First-principles data

ordered SnSe0.5S0.5 (C2/m, no. 12) by PET-OMat-S (machine-learned potential) -> volume 26.4 Å³ per atom
cubic GaP, (110) surface plane, t_film = 9.6 Å by PBE+D3(BJ) (remark: doubtful: it includes the strain energy of another functional's geometry) -> surface energy 1.08 J/m² [measured: surface energy 1.9 J/m² (zinc-blende, (110) face)]
Cd4Hg2S3Se3 (P3m1, no. 156), Ga substituting for Hg (next to 4 S), 25% Ga doping by PBEsol+D3(BJ) (remark: doubtful) -> net spin moment of the cell 0.200 μB, largest spin moment on one atom 0.051 μB
PtSe2Te2Ti (Pm, no. 6), neutral vacancy on the Ti sublattice, supercell size: 24 atoms, reference: pure elements by rev-vdW-DF2 (remark: doubtful: it includes the strain energy of another functional's geometry) -> defect formation energy 3.49 eV
NiRu (P4/mmm, no. 123), (110) surface plane, t_film = 7.3 Å by DFT-PBEsol -> theoretical band gap 0.00 eV
ordered Hf0.5Zr0.5N (P-6m2, no. 187), (11-20) surface plane, t_film = 7.9 Å by DFT-PBEsol -> mean distance to the nearest neighbour 2.155 Å, distance between the film's outermost nuclei 6.273 Å, shortest distance between two atoms 2.065 Å
Cs4Cd3PbBr12 (Im-3m) by DFT-PBEsol -> hole mass (harmonic mean over directions) 0.496 m_e, energy of mixing from CsPbBr3 and CsCdBr3 in the Pm-3m structure -4.551 meV/atom
Co3Fe2Ni3 (P-4m2, no. 115), Li substituting for Ni (next to 4 Co, 4 Fe and 4 Ni), 16.7% Li doping by DFT-PBEsol -> density of states within about 0.4 eV of the Fermi level 0.916 states/eV per atom, spin polarisation near the Fermi level -40.84 %, net spin moment of the cell 22.25 μB, largest spin moment on one atom 2.678 μB
ordered AlP0.5As0.25Sb0.25 (R3m, no. 160), (11-20) surface plane, t_film = 8.1 Å by DFT (r2SCAN) -> surface energy 0.75 J/m²
CGeSi2 (Pmn2_1, no. 31) by DFT-PBE -> volume 15.2 Å³ per atom
SeTeW (R3m, no. 160), 2D slab, 1 monolayer by PBE+rVV10L (remark: doubtful) -> electron affinity 3.19 eV
ordered Ga0.5Al0.5As (P3m1, no. 156), (11-20) surface plane, t_film = 4.0 Å by HSE06@PBE -> theoretical smallest direct gap 2.613 eV